Computed values

Within r²SCAN on r²SCAN+rVV10 geometries, one Ar atom in amorphous SiOCN with 11% H (modelled as Si40O40N18C10H14) (at one cell's lowest site, centred 2.72 Å from the nearest atom of the undisturbed glass, closest contact Ar to H 2.73 Å) (remark: not checked against measurements; the glass is a bond-switching model) is found to have an energy of solution from the gas phase (negative if energetically favourable) of -0.09 eV.
Within RPBE on r²SCAN geometries, a Ga atom occupying an Al lattice site in titanium trialuminide [I4/mmm, No. 139] (most favorable crystallographically distinct site, rich conditions limited only by the pure elements or spontaneous vacancies, no other intermetallics or compounds included) (remark: not checked against measurements) is found to have a solution energy of Ga under Ti-rich conditions, relative to bulk Ga of -0.52 eV and a solution energy of Ga under Al-rich conditions, relative to bulk Ga of -0.01 eV.
Within r²SCAN on r²SCAN+rVV10 geometries, one triplet O2 molecule in glassy Si₄O₅N₂ (lowest-energy interstitial site of one cell, centre 3.04 Å from the nearest pristine host atom, shortest nonbonded contact O···O 3.00 Å) (remark: not checked against measurements; a learned potential made the glass; the search can miss sites where the gas takes an electron or reacts) is found to have an energy of solution from the gas phase (negative if energetically favourable) of -0.09 eV.
Ta on Si's site in TiSi2 [Fddd] (rich limits set by the pure elements or spontaneous vacancies, ignoring other compounds) was studied in r2SCAN meta-GGA (remark: not checked against measurements), where its solution energy of Ta under Ti-rich conditions, relative to bulk Ta equals 0.71 eV and its solution energy of Ta under Si-rich conditions, relative to bulk Ta equals 1.50 eV.
Within DD-PBE0 on r²SCAN geometries, an excess Ru atom in non-crystalline Si₂N₂O (net charge 0, mean of per-cell minimum-energy sites) (remark: not checked against measurements; a learned potential made the glass; the guest binds to a flaw of the glass in some cells; the glass settled further in some cells) is found to have a solution energy relative to an isolated Ru atom of -2.92 eV.
Interstitial Zn in TaSi2 [P6222] was studied in r2SCAN meta-GGA (remark: not checked against measurements), where its solution energy of Zn relative to bulk Zn equals 3.93 eV.
Within r2SCAN meta-GGA, interstitial P in W [Im-3m] (most stable site, P next to 6 W, P taken from P2 gas) (remark: not checked against measurements) is found to have a solution energy E_sol excluding zero-point energy of 4.85 eV and a zero-point-corrected energy of solution ΔE_sol of 4.92 eV.
an additional copper atom in an a-C:H matrix with 36 atomic percent hydrogen (total charge +1, E_F halfway between the band edges, sample mean over cells with the metal at each cell's lowest-energy site) was studied in PBEsol on r²SCAN geometries (remark: not checked against measurements; the glass is a bond-switching model; the glass settled further in some cells), where its solution energy relative to bulk Cu equals 2.12 eV and its solution energy relative to an isolated Cu atom equals -1.95 eV.
Within r2SCAN meta-GGA, He trapped at a vacancy in iridium [Fm-3m, No. 225] (12 Ir neighboring He, counting the cost of forming the vacancy, relative to gas-phase He) (remark: not checked against measurements) is found to have a solution energy E_sol excluding zero-point energy of 3.20 eV and a zero-point-corrected energy of solution ΔE_sol of 3.30 eV.
One He atom in glassy HfSiO₄ (lowest-energy site in one cell, centered 2.76 Å from the nearest atom of the pristine glass, shortest contact He–O 2.76 Å) was studied in r²SCAN on r²SCAN+rVV10 geometries (remark: not checked against measurements; a learned potential made the glass), where its energy of solution from the gas phase (negative if energetically favourable) equals 0.02 eV.
A Pd interstitial defect in titanium nitride [Fm-3m, No. 225] was studied in PBEsol on r²SCAN geometries (remark: not checked against measurements), where its solution energy of Pd relative to bulk Pd equals 10.26 eV.
an extra K atom in amorphous Na2Si2O5 (charge +1, Fermi level at mid-gap, mean over cells' lowest sites) was studied in r²SCAN+rVV10 on r²SCAN geometries (remark: not checked against measurements; a learned potential made the glass), where its solution energy relative to bulk K equals -1.98 eV and its solution energy relative to an isolated K atom equals -2.90 eV.
an interstitial Li atom in Si-rich hydrogenated amorphous silicon nitride (a-SiN:H) containing 13 at.% H (total charge +1, E_F halfway between the band edges, sample mean over cells with the metal at each cell's lowest-energy site) was studied in r2SCAN meta-GGA (remark: not checked against measurements; the glass is a bond-switching model), where its solution energy relative to bulk Li equals -0.98 eV and its solution energy relative to an isolated Li atom equals -2.55 eV.
Within HSE06 on r²SCAN geometries, an extra Zn atom in amorphous sp²-bonded BN (charge +2, Fermi level at mid-gap, mean over cells' lowest sites) (remark: not checked against measurements; the glass is a bond-switching model; the glass settled further in some cells) is found to have a solution energy relative to an isolated Zn atom of -0.06 eV.
Within RPBE on r²SCAN geometries, a Pd interstitial defect in nickel monosilicide [Pnma, No. 62] (remark: not checked against measurements; it pushes an atom of Ni off its site) is found to have a solution energy of Pd relative to bulk Pd of 0.68 eV.
Interstitial O in NiAl [Pm-3m] (most stable site, O taken from O2 gas) was studied in PBEsol on rescaled r²SCAN geometries (remark: not checked against measurements), where its solution energy E_sol excluding zero-point energy equals -0.63 eV and its heat of solution with the ZPE correction calculated in r2SCAN equals -0.58 eV.
Within r2SCAN meta-GGA, O trapped at a vacancy of N in AlTiN₂ [I4₁/amd, No. 141] (O next to 3 Al and 3 Ti, including the vacancy's formation, O taken from O2 gas, removed N referred to the pure element) (remark: not checked against measurements) is found to have a solution energy E_sol excluding zero-point energy of -1.72 eV and a zero-point-corrected energy of solution ΔE_sol of -1.70 eV.
Within r2SCAN meta-GGA, F trapped at a vacancy of Au in AuAl2 [Fm-3m] (F next to 2 Al, including the vacancy's formation, F taken from HF with release of H2, removed Au referred to the pure element) (remark: not checked against measurements) is found to have a solution energy E_sol excluding zero-point energy of 2.02 eV and a zero-point-corrected energy of solution ΔE_sol of 1.95 eV.
One Kr atom in a-C:H with 36 at.% H (modeled as C₉₆H₅₄) (lowest-energy site in one cell, centered 2.34 Å from the nearest atom of the pristine glass, shortest contact Kr–H 2.44 Å) was studied in r²SCAN+rVV10 (remark: not checked against measurements; the glass is a bond-switching model), where its energy of solution from the gas phase (negative if energetically favourable) equals 0.54 eV and its ZPE correction to E_sol equals 0.02 eV.
Within r2SCAN meta-GGA, an extra Cu atom in amorphous La2Hf2O7 (charge +1, Fermi level at mid-gap, mean over cells' lowest sites) (remark: not checked against measurements; a learned potential made the glass) is found to have a solution energy relative to bulk Cu of 0.90 eV and a solution energy relative to an isolated Cu atom of -3.00 eV.
Within r²SCAN+rVV10, one H2 molecule in glassy MgSiO₃ (lowest-energy site in one cell, centered 2.43 Å from the nearest atom of the pristine glass, shortest contact H–O 2.19 Å) (remark: not checked against measurements; a learned potential made the glass) is found to have an energy of solution from the gas phase (negative if energetically favourable) of -0.14 eV and a ZPE correction to E_sol of 0.11 eV.
Within PBEsol on rescaled r²SCAN geometries, B trapped at a vacancy of Al in trinickel aluminide [Pm-3m, No. 221] (vacancy creation plus B insertion beside 8 Ni, B₂H₆ dissociating to supply B and give off H₂, removed Al at the pure element's chemical potential) (remark: not checked against measurements; run without spin, though r2SCAN would give the crystal moments) is found to have a solution energy E_sol excluding zero-point energy of 2.45 eV and a heat of solution with the ZPE correction calculated in r2SCAN of 2.07 eV.
One HCl molecule in borophosphosilicate glass (BPSG) with 3 B and 2 P atoms per 14 Si atoms (Si₂₈B₆P₄O₇₅ cell) (lowest-energy site in one cell, centered 3.12 Å from the nearest atom of the pristine glass, shortest contact H–O 1.72 Å) was studied in rev-vdW-DF2 on r²SCAN+rVV10 geometries (remark: not checked against measurements; the glass is a bond-switching model; for the intact gas, which may also react with the glass), where its energy of solution from the gas phase (negative if energetically favourable) equals -0.50 eV.
A Si atom occupying a Cu lattice site in copper dialuminide [I4/mcm, No. 140] was studied in PBEsol on r²SCAN geometries (remark: not checked against measurements), where its solution energy of Si relative to bulk Si and bulk Cu equals 0.70 eV.